Compound, Case, Functional, Remark, Surface stress perpendicular to the cell's 5.06 Å edge (positive if tensile) [N/m], Magnitude of the shear surface stress along the cell's 5.06 Å edge [N/m]
"substrate-free Hf0.5Zr0.5O2 film 8 cation layers thick, cut parallel to the (112) plane of the tetragonal P42/nmc crystal", "indices defined for lattice constants 3.6, 3.6, 5.2 Å, hafnium and zirconium occupying alternate planes, double-sided adsorption with 2 H2O per side in a 37 Å² cell", r2SCAN+rVV10, not checked against measurements; it may have no barrier to the lower form; only metastable, 4.02, 0.41